First-principles data

Li₂MgZnAs₂ [I4̄2d] by r²SCAN → formation energy -0.75 eV/atom
Pb₃InRu₄O₁₄ [C2] by r²SCAN → formation energy -1.27 eV/atom